Computed values

- W (Im-3m), ordered Au-for-W substitution (1 per 16 W sites), neutral W15Au supercell, space group Pm-3m: r2SCAN (remark: good to about 1 Å³) misfit volume per Au solute atom with respect to the pure host 1.7 Å³